Simulation summary

At the DFT (PBEsol) level, PdMo5 in Cmmm shows a ΔH_f of 0.12 eV per atom.
At the r2SCAN+D3(BJ) level, PtTiS4 in P-3m1 shows a ΔH_f of -1.03 eV per atom.
At the LAK level, NbFeBa2O6 in Fm-3m (remark: doubtful: it includes the strain energy of another functional's geometry) shows a ΔH_f of -2.94 eV per atom.
At the DFT (PBEsol) level, AlMg8 in I4/mmm shows a ΔH_f of 0.01 eV per atom.